Simulation summary

r2SCAN-D4 gives the anion-pillared metal-organic framework Zn(pyz)(pyz-NH2)SiF6 an Eb(Xe) of 29.9 kJ/mol.